- gas-phase dissociative ionization e⁻ + GaH3(PMe3) → GaH2(PMe3)⁺ + H + 2 e⁻: CCSD(T)//ωB97X-D3(BJ) (remark: not checked against measurements) thermochemical reaction threshold ΔE(0 K) 8.73 eV
- reaction GeF(OH)(g) + e⁻ → GeF(g) + OH⁻(g): CCSD(T)//ωB97X-D3(BJ) (remark: not checked against measurements) thermochemical reaction threshold ΔE(0 K) 2.88 eV
- the gas-phase dissociative ionization e⁻ + SnMe2(NH2) → SnMe(NH2) + CH3⁺ + 2 e⁻: CCSD(T)//ωB97X-D3(BJ) (remark: not checked against measurements) thermochemical reaction threshold ΔE(0 K) 11.00 eV
- the gas-phase dissociative ionization e⁻ + SnH(OH)3 → SnH(OH)2 + OH⁺ + 2 e⁻: B2GP-PLYP-D3(BJ)//ωB97X-D3(BJ) (remark: not checked against measurements) thermochemical reaction threshold ΔE(0 K) 16.82 eV
- the gas-phase dissociative electron attachment e⁻ + RuF2(NH2) → RuF(NH2)⁻ + F: ωB97M-V//ωB97X-D3(BJ) (remark: not checked against measurements; a ground state's spin is unsure) thermochemical reaction threshold ΔE(0 K) 2.37 eV
- the gas-phase dissociative electron attachment e⁻ + PFBr2 → PFBr⁻ + Br: PBE0-D3(BJ)//ωB97X-D3(BJ) (remark: not checked against measurements) thermochemical reaction threshold ΔE(0 K) 1.55 eV
- the gas-phase dissociative ionization e⁻ + AlMe2(OAc) → AlMe2 + OAc⁺ (rearranged) + 2 e⁻: PBE0-D3(BJ)//ωB97X-D3(BJ) (remark: not checked against measurements) thermochemical reaction threshold ΔE(0 K) 13.59 eV
- gas-phase ion-pair formation e⁻ + EtC≡CEt → CH3CH2CCCH2⁺ + CH3⁻ + e⁻, parent molecule: 3-hexyne: PBE0-D3(BJ)//ωB97X-D3(BJ) (remark: not checked against measurements) thermochemical reaction threshold ΔE(0 K) 10.97 eV
- electron-induced breakup of a free TiH2Cl molecule into structurally rearranged TiH2⁺, a neutral chlorine atom and 2 outgoing electrons: r2SCAN-D4//ωB97X-D3(BJ) (remark: not checked against measurements) thermochemical reaction threshold ΔE(0 K) 11.70 eV
- reaction Hf(NCO)(g) + e⁻ → Hf⁺(g) + NCO⁻(g) + e⁻: CCSD(T)//ωB97X-D3(BJ) (remark: not checked against measurements; an atom's spin-orbit lowering may be too small) thermochemical reaction threshold ΔE(0 K) 8.17 eV
- gas-phase dissociative ionization e⁻ + CuMe2 → CuMe⁺ + CH3 + 2 e⁻: CCSD(T)//ωB97X-D3(BJ) (remark: not checked against measurements) thermochemical reaction threshold ΔE(0 K) 9.75 eV
- dissociative ionization of gas-phase RhOBr by electron impact to give RhBr⁺ + O + 2e⁻: CCSD(T)//ωB97X-D3(BJ) (remark: not checked against measurements; some of this molecule's thresholds have a large triples correction) thermochemical reaction threshold ΔE(0 K) 12.63 eV
- gas-phase dissociative ionization e⁻ + GaMe(OAc) → Ga(OAc)⁺ + CH3 + 2 e⁻: ωB97M-V//ωB97X-D3(BJ) (remark: not checked against measurements) thermochemical reaction threshold ΔE(0 K) 9.99 eV
- the gas-phase dissociative ionization e⁻ + SnCl2(AsH3) → SnCl2⁺ + AsH3 + 2 e⁻: ωB97M-V//ωB97X-D3(BJ) (remark: not checked against measurements) thermochemical reaction threshold ΔE(0 K) 10.25 eV
- free-electron attachment to vapor-phase NFCl2 releasing one chlorine atom and leaving NFCl⁻ as a loosely bound adduct of its fragments: CCSD(T)//ωB97X-D3(BJ) (remark: not checked against measurements; a ground state's spin is unsure) thermochemical reaction threshold ΔE(0 K) -0.19 eV
- gas-phase dissociative ionization e⁻ + MgCl(NMe2) → Mg(NMe2) + Cl⁺ + 2 e⁻: CCSD(T)//ωB97X-D3(BJ) (remark: not checked against measurements) thermochemical reaction threshold ΔE(0 K) 17.73 eV